GeRu3 (space group P63/mmc) by DFT (r2SCAN) => cell volume per atom 13.7 Å³/atom
In2Li2P2Sr (space group R-3m) by DFT (r2SCAN) => cell volume per atom 21.8 Å³/atom